LAK + defect scattering theory gives interstitial N next to a vacancy of Al in AuAl [P21/m] (vacancy on the 2e Al site whose nearest neighbor is Au at 2.61 Å, cell with β = 92°) (remark: not checked against measurements; a host atom left its site as it relaxed; may depend on the cell's size; only metastable, as the same atoms are lower as a pair) an isotropic average of the dilute-limit defect resistivity per at.% of 34.2 μΩ cm per at.%.